Computed values

At the PBE level, the (112̄0) surface of ordered In₀.₅Al₀.₅Sb (space group R3m) (4.5 Å thick film) (remark: doubtful: it includes the strain energy of another functional's geometry) shows a specific surface energy of 0.3 J/m2.

According to RPBE, the (100) surface of Ru₂Ir (space group Immm) (5.4 Å thick film) (remark: doubtful: it includes the strain energy of another functional's geometry) has a specific surface energy of 2.9 J/m2.

At the vdW-DF-C09 level, the (0001) surface of Cu₂ZrP₂ (space group P3̄m1) (18.2 Å thick film) (remark: doubtful: it includes the strain energy of another functional's geometry) shows a specific surface energy of 1.2 J/m2.

According to Stillinger-Weber (force field), the (110) surface of zinc-blende CdSe (space group F-43m) (13.2 Å film) has a specific surface energy of 0.8 J/m2.

At the PET-OMat-S (machine-learned potential) level, the (001) surface of rock-salt CsCl (space group Fm3̄m) (13.8 Å thick film) shows a specific surface energy of 0.1 J/m2.

At the PET-MAD-S 1.6 (machine-learned potential) level, the (112̄0) surface of Ga₃AsSb₂ (space group P3m1) (6.3 Å thick film) shows a specific surface energy of 0.6 J/m2.

According to PBE, the (101̄1) surface of W₆Cr₇ (space group R3̄m) (4.1 Å thick film) (remark: doubtful) has a specific surface energy of 3.4 J/m2.

According to PBE, the (0001) surface of SnO₂ (space group P3₁21) (8.3 Å thick film) has a specific surface energy of 0.6 J/m2.